Calculated properties

At the HSE level, Tl2GeSe3 in P-1 shows a calculated direct band gap of 2.000 eV and an orientationally averaged effective hole mass (harmonic average) of 0.592 m_e. As measured, Tl2GeSe3 (P-1) has a band gap of 1.7 eV (triclinic). At the N12 level, BiAs7S12 in Pm (at the lattice parameters of BiAs7Se12) shows a calculated direct band gap of 0.780 eV.